ThK4O4 [C2/m] by HSE06 -> elastic Debye temperature 250.1 K
TiTe3Se [Ama2] by HSE06 -> elastic Debye temperature 224.1 K